Calculated properties

Compound & Space group & Theory & Remark & Result & experimental value \\
\hline
orthorhombic silicon monotelluride (SiTe) & Cmc2₁ & r²SCAN+rVV10 with independent particles and HSE06's gap, at long wavelengths & - & long-wave birefringence by independent particles 0.202; long-wave refractive index by independent particles 3.27 & - \\
orthorhombic PdGeO₃ & Pmma & r²SCAN+rVV10 & without LO-TO splitting & highest zone-center phonon frequency 809 cm⁻¹ & - \\
cubic LiRh₂Sn & Fm3̄m & anisotropic Eliashberg theory in PBEsol & - & superconducting temperature by anisotropic Eliashberg theory 0.0 K & - \\
cubic KIrCdH₆ & F4̄3m & vdW-DF3-opt2 & - & density 6.12 g/cm³; energy above competing phases 41 meV/atom & - \\
monoclinic KMn₂SbSe & C2/m & r²SCAN+rVV10 & - & density 4.41 g/cm³; energy above competing phases 16 meV/atom; cohesive energy 3.42 eV/atom & - \\
rhombohedral Ba₁₅SrTi₁₆O₄₈ & R3m & HSE & - & calculated band gap 3.80 eV & - \\
tetragonal Ta₃ReTc₂ & P4/mmm & r²SCAN & - & resistivity at 300 K of a square wire 8 nm wide in r2SCAN 22.2 μΩ cm & - \\
LaZnGeH & P3m1 & r²SCAN & - & density 6.59 g/cm³; energy above competing phases -88 meV/atom; cohesive energy 3.68 eV/atom & - \\
hexagonal tantalum monocarbide (TaC) & P6₃/mmc & GGA-PBEsol & - & resistivity at 300 K 18.9 μΩ cm & TaC (fcc, Fm-3m): resistivity = 30 μΩ cm (293 K) \\
tetragonal Ca₃ZrN₄ & I4/mmm & r²SCAN+rVV10 & - & formation energy -1.13 eV per atom & - \\
monoclinic vanadia (V₂O₅) & C2/m & HSE & - & calculated band gap 3.14 eV & V2O5 (Pmmn): band gap = 2.3 eV \\
tetragonal Tc₄CoAl₂Ge & P4/mmm & r²SCAN & - & volume 13.3 Å³ per atom & - \\